Computed values

When Sr$_4$GeI$_4$ (C2/m, #12) is calculated with r2SCAN+rVV10, the net magnetic moment is 0.00 μB/atom.
When InCu$_2$Y$_2$ (P4/mbm, #127) is calculated with r2SCAN meta-GGA, the width of the hyperbolic range of photon energy is 0.00 eV, the chroma C* is 6, the lightness L* is 73, the redness a* is 6, the yellowness b* is 0.0 and the least plasma energy over polarisations is 3.36 eV.
When Ti$_4$ZrSr$_5$O$_{15}$ (R$\bar{3}$m, #166) is calculated with the Bethe-Salpeter equation (on r2SCAN's bands), the binding energy of the lowest singlet exciton by the Bethe-Salpeter equation is 0.467 eV and the height of the lowest singlet exciton above the lowest triplet is 25.3 meV.
We ran r2SCAN+D4 on GeSeS (P21/c) and found that its lattice thermal conductivity in r2SCAN with dispersion forces at 300 K in the best direction is 4.0 W/(m K).